Calculated properties

| Crystal | System | Theory | Remark | Bader effective charge of the struck silicon atom before momentum transfer [e] | Average QTAIM charge of the Si atoms directly bonded to it before the impulse [e] |
|---|---|---|---|---|---|
| Si(100)-(2×1), with one NH2 and one H on each dimer, and every NH2 on the same side of the row | recoil ejection of SiH from the surface, SiH group with 3 Si–Si bonds to the solid and its Si at 2.28 Å below the outermost atom, launched as a whole along the outward normal, 1.18 nm² surface cell, T = 0 K | DFT (r2SCAN) | Bader's method divides the host's own bonds unreliably | 0.56 | 0.31 |